Calculated properties

PtS2, two-dimensional crystal, at the lattice parameters of PtSe2; PBE; mean distance to the nearest neighbour 2.442 Å; height between the outermost atoms 2.273 Å; mean distance from the S site to its 3 nearest neighbours 2.442 Å
SbZn3 (Pm-3m, #221), at the lattice parameters of TiZn3; PBEsol; mean distance to the nearest neighbour 2.727 Å; mean distance from the Sb site to its 12 nearest neighbours 2.727 Å
HgNdMgNa (F-43m, #216), +2% uniaxial deformation along [001], cell otherwise fixed; PBEsol (remark: not the ground state); mean distance to the nearest neighbour 3.258 Å; shortest distance from Nd to its first shell of neighbours 3.258 Å; longest distance from Nd to its first shell of neighbours 3.258 Å
2H-WTe2; rev-vdW-DF2; mean distance to the nearest neighbour 2.743 Å; lattice constant a 3.550 Å; lattice constant c 14.12 Å; mean distance from the Te site to its 3 nearest neighbours 2.743 Å
MnPTe3, two-dimensional crystal, strained +3% along both in-plane axes; LDA; mean distance to the nearest neighbour 2.505 Å; height between the outermost atoms 2.974 Å; shortest distance from Mn to its first shell of neighbours 2.587 Å; longest distance from Mn to its first shell of neighbours 2.587 Å
FeTlO3 (R-3c, #167), ε_biax = -3% in the (10-10) plane, all other strains zero; PBE; mean distance to the nearest neighbour 1.987 Å; shortest distance from O to its first shell of neighbours 1.922 Å; longest distance from O to its first shell of neighbours 1.953 Å
PtHfS4 (P2/m, #10), ε_biax = -3.6% in the (100) plane, all other strains zero; PBE+D3(BJ); mean distance to the nearest neighbour 2.425 Å; shortest distance from S to its first shell of neighbours 2.395 Å; longest distance from S to its first shell of neighbours 2.507 Å
Sn2Cu3Ag3 (Pmm2, #25), applied [010]–[001] shear of +4.5%; PBE; mean distance to the nearest neighbour 2.781 Å; shortest distance from Sn to its first shell of neighbours 2.802 Å; longest distance from Sn to its first shell of neighbours 3.123 Å
In4BaSi3 (P4/mmm, #123), +2.4% uniaxial deformation along [100], cell otherwise fixed; PBE; mean distance to the nearest neighbour 2.889 Å; shortest distance from Ba to its first shell of neighbours 3.612 Å; longest distance from Ba to its first shell of neighbours 3.833 Å
NbTl3Se4 (I-43m, #217), ε_biax = +2% in the (110) plane, all other strains zero; PBE; mean distance to the nearest neighbour 2.759 Å; shortest distance from Nb to its first shell of neighbours 2.420 Å; longest distance from Nb to its first shell of neighbours 2.423 Å
SnCdI4, two-dimensional crystal, at the lattice parameters of PbSnI4; PBE; mean distance to the nearest neighbour 3.094 Å; height between the outermost atoms 3.432 Å; mean distance from the Cd site to its 6 nearest neighbours 3.081 Å
AlCd2AgO4 (P2/m, #10), at the lattice parameters of AgCd2FeO4; PBEsol; mean distance to the nearest neighbour 2.094 Å; mean distance from the Al site to its 2 nearest neighbours 1.869 Å
Sn2SSe (Pmm2, #25), at the lattice parameters of Pb2SSe; PBE; mean distance to the nearest neighbour 2.848 Å; mean distance from the Sn site to its 6 nearest neighbours 3.078 Å
SnTiS2Se2, two-dimensional crystal; PBEsol; mean distance to the nearest neighbour 2.496 Å; height between the outermost atoms 3.180 Å; lattice constant a 3.508 Å; lattice constant b 6.374 Å; mean distance from the Ti site to its 6 nearest neighbours 2.518 Å
Zr3GeO8 (Pmmm, #47), +3% uniaxial deformation along [010], cell otherwise fixed; r2SCAN; mean distance to the nearest neighbour 2.049 Å; shortest distance from Zr to its first shell of neighbours 2.071 Å; longest distance from Zr to its first shell of neighbours 2.171 Å
Mn4Se3Te (Cm, #8), at the lattice parameters of Zn4Se3Te; PBEsol; mean distance to the nearest neighbour 2.466 Å; mean distance from the Mn site to its 4 nearest neighbours 2.495 Å